Simulation summary

ScSb (space group P6₃/mmc), at 0.5 GPa by DFT-PBEsol => e-ph resistivity at 300 K (I ∥ ab) 15.19 μΩ·cm, e-ph resistivity at 300 K (I ∥ c) 25.47 μΩ·cm, electron-phonon mass enhancement parameter λ 0.103, electron mean free path λ (300 K) 23.65 nm
LiSbTe₂ (space group R-3m) by DFT-PBEsol => hole effective mass (harmonic mean over directions) 0.414 m₀